Computed values

- MgO [Fm-3m], vacancy of O next to a vacancy of O, charge +1, spin 1/2, about D2h symmetry, nucleus: Mg with 5 O at 2.03 to 2.10 Å, with the most spin, mean of 4 alike: r²SCAN on HSE06 geometries CQ(²⁵Mg) 4.48 MHz, net unpaired spin inside the atomic Voronoi polyhedron 0.102 electrons